Simulation summary

monoclinic bismuth pyrotitanate (Bi2Ti2O7) (space group C2/m, no. 12)
functional: r2SCAN
energy above hull (E_hull): 47 meV atom⁻¹
atomization energy per atom: 5.46 eV per atom
mass density: 6.47 g/cm^3
formation energy with SOC: -2.295 eV per atom

C3HF6KO4S2 (space group C2/c)
functional: r²SCAN+rVV10
hole effective mass along b: 22 m₀

Ba4Mn2O7 (space group Cmce)
functional: r²SCAN+U
energy above hull (E_hull): 0.0 meV atom⁻¹
mass density: 6.04 g/cm^3

UTa2OS6Cl6 (space group P-1)
functional: r²SCAN+rVV10
bulk modulus K: 14 GPa

orthorhombic La3Pd4As4 (space group Immm, no. 71)
functional: r2SCAN
plasma frequency ωp: 2.47 eV
√⟨v_F²⟩: 3.78 ×10⁵ m/s
ρ0λ product: 31.8 ×10⁻¹⁶ Ω m²
lowest plasma frequency ωp: 1.19 eV
ωp,max: 2.93 eV
resistivity scaling figure of merit ρλ for the best axis: 22.3 ×10⁻¹⁶ Ω m²

triclinic CuFeCl5 (space group P-1, no. 2)
functional: r²SCAN+U+rVV10
electron effective mass at 28° from [111]: 0.85 m₀
effective electron mass at 4° to the c direction: 1.9 m₀
electron effective mass at 5° from [1−10]: 38 m₀

monoclinic LiCa2ScTe4 (space group P2/m, no. 10)
functional: r²SCAN+rVV10
E_f: -1.6 eV per atom

tetragonal Y2RhPt3Ge4 (space group P-4m2, no. 115)
functional: r2SCAN
Re(ε) at 633 nm: -4.1
imaginary part of the dielectric constant at a wavelength of 633 nm: 17